Simulation summary

At the r2SCAN level, nickel gallium silicide (Ni8GaSi2) [C2/m, #12] shows a heat of formation of -0.35 eV per atom.
According to r2SCAN, intermetallic CaCu3Al2 [Cmmm, #65] has a rigidity modulus of 55.2 GPa, an E-modulus of 139 GPa, a negative ratio of transverse to axial strain of 0.25, a crystal density of 4.91 g/cm^3, a K of 93.3 GPa and a universal elastic anisotropy index of 0.16.
According to r2SCAN+U, NiPdF6 [R-3] has a mean local plus induced spin moment per Ni atom of 2 μB.
At the r2SCAN level, barium magnesium gold germanide (BaMg2AuGe) [I4mm, #107] shows an average volume per atom of 24.9 A^3/atom.
At the r2SCAN+rVV10 level, C9H9BrN2O4 [P-1, #2] shows a m*_DOS (electrons) of 7.8 m_e, a conduction-band effective DOS at 300 K of 5.4e+20 per cm³, an energy of the next conduction band above the lowest one of 0.02 eV, a hole eff. mass of 16 m_e, a m_h* (DOS) of 8.6 m_e and a valence-band effective DOS at 300 K of 6.3e+20 per cm³.
At the r2SCAN+U level, TaVO4 [Cmmm] shows an average volume per atom of 11.1 A^3/atom.
At the r2SCAN level, O12Po3Rb2Ta [R-3m, #166] shows a volume-normalised absorption cross-section of a small spherical particle in water over 400–700 nm of 11 μm²/μm³ and a volume-normalised absorption cross-section of a small spherical particle in water over 700–1350 nm of 6.3 μm²/μm³.
According to r2SCAN, Cu2AsSe4 [P-42m] has an imaginary part of the interband dielectric function at 3 eV of 6.3 and an imaginary part of the interband dielectric function at 5 eV of 5.5.